{"formula": "amorphous Si3N4 with 4.3×10¹⁴ cm⁻² NH2 and 4.3×10¹⁴ cm⁻² NH", "case": "reaction N-H* + Hf(NMe2)4 → N-Hf(NMe2)3* + HNMe2 (Hf(NMe2)4 = tetrakis(dimethylamido)hafnium) at a full inhibitor layer of acetylacetone (enol) (bound by Hacac + NH2* → C5H7O2* + NH3; 3.4 per nm²), 1.16 nm² slab cell, gas phase at 10 Pa", "xc": "transition-state theory on HSE06-D3(BJ)//r2SCAN+rVV10", "remark": "not checked against measurements; from a constrained structure, not a true saddle; its edge-sharing tetrahedra may be unusually reactive; one patch of a glass that a learned potential made; the slab has a lower form; with estimated vibrations", "base-10 logarithm of the unimolecular rate constant from the adsorbed state in s⁻¹ at 250 °C": -44.6}